## AlNb14Ti in #123
r2SCAN results
remark: metallic, and in good metals electrons carry most of the heat
bulk over shear modulus: 5.25
longitudinal sound speed: 5.10 km/s
transverse sound speed: 1.99 km/s
mean sound speed: 2.25 km/s
Debye temperature: 256 K
minimum lattice thermal conductivity: 0.74 W/(m K)

## ordered CdTe0.5S0.5 in #156
r²SCAN+rVV10 results
bulk over shear modulus: 3.59
longitudinal sound speed: 3.56 km/s
transverse sound speed: 1.60 km/s
mean sound speed: 1.81 km/s
Debye temperature: 174 K
minimum lattice thermal conductivity: 0.39 W/(m K)

## AgP3Se6 in #5
r²SCAN+rVV10 results
bulk over shear modulus: 2.15
longitudinal sound speed: 2.93 km/s
transverse sound speed: 1.57 km/s
mean sound speed: 1.75 km/s
Debye temperature: 181 K
minimum lattice thermal conductivity: 0.41 W/(m K)

## Al3Pd2Sc in #191
r2SCAN results
remark: metallic, and in good metals electrons carry most of the heat
bulk over shear modulus: 1.74
longitudinal sound speed: 6.32 km/s
transverse sound speed: 3.60 km/s
mean sound speed: 4.00 km/s
Debye temperature: 467 K
minimum lattice thermal conductivity: 1.2 W/(m K)

## AsNi8 in #139
r2SCAN results
remark: metallic, and in good metals electrons carry most of the heat
bulk over shear modulus: 2.45
longitudinal sound speed: 5.87 km/s
transverse sound speed: 3.02 km/s
mean sound speed: 3.38 km/s
Debye temperature: 455 K
minimum lattice thermal conductivity: 1.4 W/(m K)

## AlCCrY2 in #123
r2SCAN results
remark: metallic, and in good metals electrons carry most of the heat
bulk over shear modulus: 1.37
longitudinal sound speed: 6.33 km/s
transverse sound speed: 3.85 km/s
mean sound speed: 4.25 km/s
Debye temperature: 470 K
minimum lattice thermal conductivity: 1.1 W/(m K)

## AuInTe2 in #115
r²SCAN+rVV10 results
remark: metallic, and in good metals electrons carry most of the heat
bulk over shear modulus: 3.50
longitudinal sound speed: 3.11 km/s
transverse sound speed: 1.42 km/s
mean sound speed: 1.60 km/s
Debye temperature: 149 K
minimum lattice thermal conductivity: 0.32 W/(m K)

## Cu4Ge3La2Si in #115
r2SCAN results
remark: metallic, and in good metals electrons carry most of the heat
bulk over shear modulus: 1.99
longitudinal sound speed: 4.88 km/s
transverse sound speed: 2.68 km/s
mean sound speed: 2.98 km/s
Debye temperature: 340 K
minimum lattice thermal conductivity: 0.83 W/(m K)